First-principles data

clean W(110) vs. a-Si3N4 bearing 4.3 NH2/nm² and 4.3 NH/nm², initial uptake of (diisopropylamino)silane after the inhibitor (dimethylamino)trimethylsilane (100 Pa; a full layer wherever it stays), precursor at 10 Pa by transition-state theory on rev-vdW-DF2//r²SCAN+rVV10 (no better than guessing on published processes) (remark: this method missed its lab check on sticking probabilities; first steps on ideal surfaces, not a film's selectivity; one patch of a glass that a learned potential made; the slab has a lower form; this approach missed its lab check on selectivity; uptake on Si3N4 may be too low; uptake on W(110) may be too high) → log10 of the uptake rate on W(110) over that on Si3N4 (150 °C) 13.3, log10 of the uptake rate on W(110) over that on Si3N4 (250 °C) 12.0, log10 of the uptake rate on W(110) over that on Si3N4 (350 °C) 11.1